First-principles data

1. glassy InGaZnO4, In atom (neighbours O at 2.13, 2.17, 2.18, 2.25, 2.32 and 2.50 Å; nearest metal Zn at 3.06 Å; 4.35 Å from the defect) at an O vacancy (charge +1; the missing O was bonded to 1 In, 1 Ga and 2 Zn; nearest metals Zn at 1.6 Å, Ga at 1.9 Å, Zn at 2.3 Å, In at 3.0 Å and Ga at 3.2 Å): HSE06 on r2SCAN geometries (remark: not checked against measurements; a learned potential made the glass; the structure isn't a minimum in HSE06; this method's Ga and In couplings were 30 to 70% too small in two measured radicals; the isotropic part lacks core polarization; this form is never the stable one in HSE06) isotropic ¹¹⁵In hyperfine coupling 47.2 MHz, principal ¹¹⁵In hyperfine value (smallest in size) 46.6 MHz, principal ¹¹⁵In hyperfine value (middle in size) 46.8 MHz, principal ¹¹⁵In hyperfine value (largest in size) 48.2 MHz
2. monoclinic HfO2 (space group P21/c), interstitial H next to interstitial N, net spin 1 μB at charge +3 and 0 μB at charge +2, in a metastable form at charge +2: HSE06 hybrid DFT (remark: the pair isn't bound at some charges; such energies were too low in their lab check) vertical emission energy if radiative (electron capture at charge +3) 1.85 eV
3. hydroxylated β-Ga2O3(010) slab carrying 5.8 bridging and 5.8 terminal OH groups per square nanometer, band of the bend of OH bonded to Ga (the 2nd highest in wavenumber of 4 such; 2 modes per cell), cell area 1.4 nm²: DFT (PBEsol) (remark: such values missed their lab check in r2SCAN+rVV10) harmonic wavenumber (intensity-weighted mean) 932 cm-1
4. OH-terminated α-cristobalite SiO2(101) with 4.9 single Si-OH groups per nm², gain peak (mostly the C-C stretch of CH bonded to two C) in the infrared difference spectrum (after less before, reacting groups only, field normal to the surface, 20 cm-1 line width) of the step O-H* + SiPh(OMe)3 → O-SiPh(OMe)2* + MeOH, cell area 1.6 nm²: r2SCAN+rVV10 (remark: not checked against measurements; the product may have lower forms) infrared intensity gained (per cell, as that of one line of the same height) 3.1 km/mol
5. gaseous (SiMeCl2)2, name: 1,1,2,2-tetrachloro-1,2-dimethyldisilane: binary-encounter-Bethe (BEB) theory on Hartree-Fock orbitals with an ωB97M-V threshold (remark: not checked against measurements) electron energy at the peak of the ionization cross section 71 eV
6. N adatom on the clean buckled-dimer Si(100)-p(2×2) surface, coverage of 0.85 nm⁻²: rev-vdW-DF2//r2SCAN+rVV10 (remark: the same calculation in r2SCAN+rVV10 missed its lab check) adsorption energy (negative if bound) -5.46 eV, adsorption energy (against half a free N2 molecule) -0.30 eV
7. W (110), bare, tricarbonyl(trimethylenemethane)ruthenium adsorbed on a full inhibitor layer of acetylacetone (enol) (bound by Hacac → C5H7O2* + ½ H2; 2.7 per nm²), less one molecule per cell,, 1.48 nm² supercell: r2SCAN+rVV10 (remark: not checked against measurements) molecular adsorption energy (negative if bound) -4.81 eV
8. reaction Ti(N(CH3)2)2(NH2)Cl* → Ti(N(CH3)2)2(NH)Cl* + H* on N/Ti-terminated TiN(100): rev-vdW-DF2 (remark: this method missed its lab check) activation barrier from the adsorbed reactant 1.15 eV
9. MeOH adsorbed on Mo(110), with half a layer of O in threefold hollows (2×1), molecular adsorbate, areal density 0.89 nm⁻²: vdW-DF2 shortest bond from adsorbate O to surface Mo 2.59 Å
10. SiC (space group P63mc), Cu on Si's site at the C core of the basal 30° Shockley partial, 4H polytype, Burgers vector 1/3⟨1-100⟩, line along ⟨11-20⟩, glide plane (0001), core structure: glide set, with its core atoms paired along the line, one defect per 12.3 Å of line: HSE06 on r2SCAN geometries (remark: the same calculation in r2SCAN missed its lab check in Si) binding energy to the dislocation (positive if they attract, charge -1) 1.84 eV, binding energy to the dislocation (positive if they attract, charge 0) 1.73 eV
11. Ru(0001) with adsorbed RuCl4: detailed balance with unit sticking on rev-vdW-DF2 (remark: this method missed its lab check on binding energies) log10 of the desorption rate constant in s⁻¹ (200 °C) -46.6, log10 of the desorption rate constant in s⁻¹ (300 °C) -35.3, log10 of the desorption rate constant in s⁻¹ (400 °C) -27.4
12. wurtzite AlN alloyed with Lu at 50% of the cation sites, fully relaxed, single Al24Lu24N48 SQS: DFT-LDA longitudinal sound speed along c at open circuit 5.48 km/s